Simulation summary

r²SCAN, at 300 K with vibrations run on Li4ZnGa2 in Cmcm finished: phonon-corrected volume V at room temperature from the r2SCAN meta-GGA = 15.19 Å3/atom
r²SCAN, at 300 K with vibrations run on ScCr(BO3)2 in #148 finished: phonon-corrected volume V at room temperature from the r2SCAN meta-GGA = 9.42 Å3/atom
r²SCAN, at 300 K with vibrations run on TbMgB5O10 in #14 finished: phonon-corrected volume V at room temperature from the r2SCAN meta-GGA = 9.00 Å3/atom
r²SCAN, at 300 K with vibrations run on SrN2 in #139 finished: phonon-corrected volume V at room temperature from the r2SCAN meta-GGA = 15.74 Å3/atom
r²SCAN, at 300 K with vibrations run on CaPt3O6 in #71 finished: phonon-corrected volume V at room temperature from the r2SCAN meta-GGA = 11.46 Å3/atom